Mg4Ga2Sn3 (P-1)
functional: r²SCAN
cell volume per atom: 22.7 Å³/atom